| crystal | space group | system | theory | result |
|---|---|---|---|---|
| TiSiC₂ | #186 | ε_[0001] = -1.6%, uniaxial | PBEsol | energy relative to the unstrained cell 1.697 meV/atom; uniaxial stress, positive in tension -2.549 GPa |
| HfTi₃N₄ | #65 | biaxial ε_∥ = +3%, (100) plane | GFN1-xTB (tight binding) | energy relative to the unstrained cell 22.01 meV/atom; mean in-plane stress, positive in tension 11.10 GPa |
| NiPtO₄ | - | 2D sheet, biaxial in-plane strain ε = +4% | PBE | energy relative to the unstrained cell 40.28 meV/atom; mean in-plane stress, positive in tension 5.777 N/m |
| Ga5AlP3As3 | Pmm2 | +1% uniaxial strain along [001] | PET-OMat-S (machine-learned potential) | energy relative to the unstrained cell 0.561 meV/atom; uniaxial stress, positive in tension 0.810 GPa |